1. hydroxylated monoclinic HfO2(-111), with 2.3 terminal OH and 2.3 bridging OH per nm², surface Hf atom (bonded to 6 O, and to Cl of the adsorbate; 1.9 Å below the adsorbate-free surface's top heavy atom; one of 3 alike) beside reacted GeCl4 (split into Cl3Ge (on Hf and O) and Cl (on Hf)), coverage 0.76 per nm²: HSE06 ΔSCF on r2SCAN+rVV10 geometries (remark: its lab check passed, but had no case like this; its calibration, in a metal, may not carry over; other products may be lower; less sure for a transition metal in a compound) Hf 4f7/2 BE (vs. E_vac of the adsorbate-free surface, one-point calibration to experiment) 21.40 eV